* TaNiB2 in Pnma, electrons: r²SCAN with spin–orbit coupling (remark: The undoped crystal's own electrons and holes change the coefficient by 10 μV/K or more up to 10²¹ per cm³ at 300 K, up to 10²¹ at 600 K and up to 10²¹ at 900 K, and the second set's often at heavier doping and lower temperature too. Those values, of which some even have their sign reversed, hang on the overlap, and on giving electrons and holes the same relaxation time. r2SCAN can close a real gap. HSE06 gives these bands no gap) highest power factor over relaxation time (300 K) 0.014 ×10¹⁰ W/(m K² s), highest power factor over relaxation time (600 K) 0.047 ×10¹⁰ W/(m K² s), highest power factor over relaxation time (900 K) 0.085 ×10¹⁰ W/(m K² s)